Computed values

Crystal & Space group & Functional & Heat of formation [eV/atom] \\
\hline
ScBiO3 & R3c & PBE & -2.3 \\
MgSn$_{2}$Zn$_{3}$Se$_{6}$ & P31m & LDA & -0.5 \\